Calculated properties

## the gas-phase dissociation AlCl(NH3) → Al(NH3) + Cl
ωB97M-V//ωB97X-D3(BJ) results
remark: not checked against measurements; a structure keeps a stray imaginary mode
BDE(0 K): 5.27 eV

## a-InGaZnO4 (cooling rate 270 K/ps), O atom (bonded to 1 In and 3 Ga; 2.94 Å from the defect) at interstitial H (charge -1; as H on metal; nearest metals Ga at 1.7 Å, In at 2.3 Å, Ga at 2.5 Å, Ga at 2.6 Å and Zn at 3.1 Å)
HSE06 on r2SCAN geometries results
remark: such values missed their lab check; a learned potential made the glass; usually not the lowest form at this charge
oxygen-17 quadrupolar coupling C_Q: 3.48 MHz